Simulation summary

crystal; space group; system; theory; result; lab value
lithium vanadium sulfide Li3VS4; I-42m, tetragonal; -; r2SCAN meta-GGA; "density 2.12 g/cm^3; E_coh 3.82 eV atom⁻¹"; -
silver mercury aluminum iodide AgHgAlI6; Fdd2, orthorhombic; -; r2SCAN+D4; "density 5.01 g/cm^3; decomposition energy (negative if stable) 17 meV per atom"; -
Ba2Zn2Sb3As; P4mm, tetragonal; -; r2SCAN+rVV10; "density 6.18 g/cm^3; E_coh 3.20 eV atom⁻¹; N(E_F) 0.094 per eV per atom"; -
Lu6Co6Ni16Al; Fm-3m; -; r2SCAN meta-GGA; "density 10.03 g/cm^3; decomposition energy (negative if stable) 24 meV per atom; E_coh 4.90 eV atom⁻¹; N(E_F) 0.48 per eV per atom"; -
sodium lithium gold oxide Na4LiAu3O4; Pmn2_1, orthorhombic; -; r2SCAN meta-GGA; "density 6.35 g/cm^3; decomposition energy (negative if stable) 14 meV per atom"; -
lithium magnesium rhenium nitride LiMg2ReN4; Pmn2_1, orthorhombic; -; DFT (PBE); "density 4.79 g/cm^3; decomposition energy (negative if stable) -179 meV per atom; E_coh 4.86 eV atom⁻¹"; -
zircon-type cerium(IV) orthosilicate; -; spin polarisation off; DFT (PBE); "density 4.94 g/cm^3; E_coh 6.65 eV atom⁻¹"; -
zirconium cobalt germanide ZrCo6Ge6; P6/mmm, hexagonal; -; r2SCAN meta-GGA; "density 8.72 g/cm^3; decomposition energy (negative if stable) 59 meV per atom; E_coh 4.59 eV atom⁻¹; N(E_F) 0.52 per eV per atom"; density 8.45 g/cm³